Simulation summary

Crystal & Space group & Case & Functional & Remark & Result \\
\hline
SrGaAlS4 & P4/nbm & - & PBEsol & - & hole mass (harmonic mean over directions) 0.871 m_e; shear modulus (Hill average) 23.84 GPa; Young's modulus (Hill average) 59.33 GPa; elastic constant C11 64.02 GPa; elastic constant C12 20.61 GPa \\
C10H6Cl2N2S2 & P-1 & at 2 GPa & optB88-vdW & - & hole mass (harmonic mean over directions) 4.209 m_e \\
cubic tungsten trioxide & - & under 10 GPa pressure & MN12-SX & doubtful & hole mass (harmonic mean over directions) 1.508 m_e \\
Hg2Zn3MgS2Se4 & No. 8 & - & GLLB-SC & - & hole mass (harmonic mean over directions) 0.304 m_e \\
C4Cl3CoO4Si & R3 & at 1.5 GPa & rVV10 & doubtful & hole mass (harmonic mean over directions) 7.979 m_e \\
Al2In3As4Sb & No. 160 & - & r2SCAN & - & hole mass (harmonic mean over directions) 0.132 m_e \\
Al2Ga3InN6 & No. 21 & - & r2SCAN & - & hole mass (harmonic mean over directions) 0.475 m_e; shear modulus (Hill average) 103.6 GPa; Young's modulus (Hill average) 263.2 GPa; Poisson's ratio (Hill average) 0.270; Vickers hardness (empirical estimate) 15.65 GPa \\
Ga5P3As2 & No. 5 & -3% (010) biaxial strain & r2SCAN & - & hole mass (harmonic mean over directions) 0.198 m_e; energy relative to the unstrained cell 17.90 meV/atom; mean in-plane stress, positive in tension -4.626 GPa \\
Cs2TeAt6 & I4/m & on the lattice of Rb2TeAt6 & OFR2 & doubtful & hole mass (harmonic mean over directions) 1.056 m_e \\
B6As5Sb & No. 6 & -3% (100) biaxial strain & GFN1-xTB (tight binding) & - & hole mass (harmonic mean over directions) 0.210 m_e; energy relative to the unstrained cell 29.28 meV/atom; mean in-plane stress, positive in tension -12.10 GPa \\
CuMgRbTe2 & No. 119 & +1% uniaxial deformation along [110] & OFR2 & doubtful & hole mass (harmonic mean over directions) 0.579 m_e \\
ScInN2 & No. 26 & constrained to the InGaN2 lattice & PBEsol & - & hole mass (harmonic mean over directions) 1.461 m_e; shear modulus (Hill average) 30.75 GPa; Young's modulus (Hill average) 88.09 GPa; Poisson's ratio (Hill average) 0.432; longitudinal speed of sound in a polycrystal 6.629 km/s \\
BiCd2PSe6 & No. 36 & - & AK13 & - & hole mass (harmonic mean over directions) 0.664 m_e \\
Au2AgCsSe2 & No. 12 & - & PBEsol & - & hole mass (harmonic mean over directions) 0.414 m_e; shear modulus (Hill average) 6.90 GPa; Young's modulus (Hill average) 17.50 GPa; Poisson's ratio (Hill average) 0.269; longitudinal speed of sound in a polycrystal 1.745 km/s \\
Pb2MgSe3 & Immm & +3% biaxial strain in the (001) plane & LDA & - & hole mass (harmonic mean over directions) 0.183 m_e; energy relative to the unstrained cell 14.55 meV/atom; mean in-plane stress, positive in tension 3.001 GPa \\
Ge2H4O2SSe & No. 7 & - & rVV10 & - & hole mass (harmonic mean over directions) 1.150 m_e \\